First-principles data

MgHgCu8P4 (C2/m); r2SCAN meta-GGA (remark: doubtful: it includes the strain energy of another functional's geometry); E$_{mix}$ (ref. MgCu$_{4}$P$_{2}$ and HgCu$_{4}$P$_{2}$, both R$\bar{3}$m): 51.44 meV/atom